Simulation summary

According to r2SCAN on r2SCAN+rVV10 geometries, one He atom in Ta2O5 in non-crystalline form (remark: not checked against measurements; a learned potential made the glass) has a median over 5 cells of the minimum solution energy (relative to the free gas, negative if bound) of 0.04 eV.
According to r2SCAN+rVV10, platinum atom replacing tungsten in a free-standing 2H-WSe2 monolayer (remark: a lower bound, as the guest's own compounds aren't counted; not checked against measurements) has a neutral defect formation energy (W-rich, Pt from fcc Pt) of 3.56 eV and a neutral defect formation energy (Se-rich, Pt from fcc Pt) of 1.94 eV.
According to r2SCAN + Landauer transport, the CsCl-type RuAl Σ3 (112)[1-10] symmetric tilt boundary with Cu replacing Al (2.29 solute atoms per nm²) (remark: this method missed its lab check on pure metals' clean boundaries; a lower, rearranged form isn't counted; may not be converged) has an impurity-induced excess boundary resistance (resistance × area) of 0.151 fΩ m², a Sharvin-corrected specific resistance of 0.806 fΩ m², a mean electron reflection probability of 52.4 % and a conductance per area from the Landauer formula of 0.6504 ×10¹⁵ S/m².
According to LAK ΔSCF on r2SCAN geometries, a Ga atom (neighbours O at 1.86, 1.92, 1.94 and 1.96 Å; H at 1.65 Å; nearest metal Zn at 2.81 Å; 1.65 Å from the defect) at interstitial H (charge -1; as H on metal; nearest metals Ga at 1.7 Å, Zn at 1.7 Å, Zn at 2.8 Å, Ga at 3.1 Å and Zn at 3.2 Å) in amorphous InGaZnO4 (remark: not checked against measurements; a learned potential made the glass; usually not the lowest form at this charge; without the cell's charged background, about 0.2 eV higher per unit of positive charge) has a Ga 2p chemical shift in binding energy, referenced to the average of all Ga sites in the defect-free film of -0.47 eV.
At the LDA level, Hf0.5Zr0.5O2 (polar orthorhombic, Pca2_1) co-doped with Gd on 12.5% and Ge on 6.25% of cation sites, with charge-compensating vacancies on 3.12% of the O sublattice (stress-free, one quasi-random Hf13Zr13Gd4Ge2O62 cell, single domain, axis 1 the long one and 3 along the polarization as counted from fluorite) (remark: not checked against measurements) shows a piezoelectric coefficient e33 of -0.70 C/m2, a piezoelectric coefficient e31 of 0.40 C/m2, a piezoelectric coefficient e32 of -0.56 C/m2, a piezoelectric coefficient e15 of 0.54 C/m2 and a piezoelectric coefficient e24 of 1.04 C/m2.
According to r2SCAN-D4/SMD//B3LYP-D4, the aqueous cleavage of the Si-N bond of Si(NH2)3-N(SiH3)2 (a cluster model of silicon nitride) by NH2OH (by its O) (3 further explicit waters, etchant at 1 mol/L, associative path) (remark: this method missed its lab check) has a relative Gibbs energy of intermediate 3 (adduct, 25 °C, separated reactants = 0) of -9.7 kJ/mol, a Gibbs free energy of the fourth transition state (Si-N bond cleavage) relative to the separated reactants at 25 °C of 50.7 kJ/mol and a relative Gibbs energy of the post-reaction complex (25 °C, separated reactants as zero) of -32.9 kJ/mol.
According to B3LYP-D4/C-PCM, the aqueous cleavage of the Si-Si bond of Si(OSiH3)2(SiH3)-SiH3 (a cluster model of silicon under its native oxide) by HF (3 further explicit waters, etchant at 1 mol/L, associative path) (remark: this method missed its lab check) has a free energy rise between the two structures that determine the ωB97M-V barrier (25 °C) of 105.9 kJ/mol.
According to optB88-vdW//rev-vdW-DF2, ditantalum silicide (Ta2Si) (I4/mcm) has a harmonic formation enthalpy at 298 K of -0.455 eV atom⁻¹.
At the vdW-DF2 level, Br2 on unpassivated, bare W(110) (coverage 0.88 per nm², reacted: split into 2 × Br (on W), 1 Br-Br bond opened) (remark: the same calculation in r2SCAN+rVV10 missed its lab check) shows an energy of reactive adsorption from the gas phase, negative for exothermic adsorption of -4.49 eV.
According to r2SCAN+rVV10, a free-standing (111) film of 5 cation layers cut from polar orthorhombic (Pca21) HfO2 (polar axis c, with 6 H2O taken up on each face per 45 Å² cell) (remark: the same calculation in HSE06 missed its lab check; some molecules are loosely bound and turn easily; sensitive to the arrangement of H; the k-mesh can miss a band edge) has a depth of the bulk valence band maximum below the vacuum level of the positive polar face of 4.92 eV and an ionisation energy from the bulk band edge (polarisation's negative face) of 7.96 eV.
At the transition-state theory on rev-vdW-DF2//r2SCAN+rVV10 level, the reaction O-H* + SiMe3(NMe2) → O-SiMe3* + HNMe2 (SiMe3(NMe2) = (dimethylamino)trimethylsilane) on Cu2O(100) with 5.6×10¹⁴ cm⁻² bridging OH (copper native oxide model) (1.43 nm² cell, gas at 10 Pa) (remark: this method missed its lab check on sticking probabilities) shows a log10 of net reaction events per site per second at 150 °C, disregarding competing reactions of -2.1, a log10 of net reaction events per site per second at 250 °C, disregarding competing reactions of -2.0, a log10 of net reaction events per site per second at 350 °C, disregarding competing reactions of -1.9 and a log10 of net reaction events per site per second at 450 °C, disregarding competing reactions of -1.9.
According to r2SCAN+rVV10//rev-vdW-DF2, the loss of one H atom from adsorbed CH3CH2CH3 to the Ir(211) surface, leaving CH3CH2CH2* and H* (remark: not checked against measurements) has a reaction energy with each species adsorbed separately of -0.94 eV.